Simulation summary

Task: estimate the r2SCAN meta-GGA result for Co3Se4 in C2/m, no. 12.
Answer: Re ε_r at 633 nm wavelength 4.4 and imaginary part of the dielectric function at 633 nm 19

Task: estimate the r2SCAN meta-GGA result for YAg2Zn in Cmcm, no. 63.
Answer: Re ε_r at 633 nm wavelength -12 and imaginary part of the dielectric function at 633 nm 9.9